Crystal	Space group	Theory	Calculated E_g [eV]
AgCuInGaSe4	I-4, tetragonal	HSE06	1.0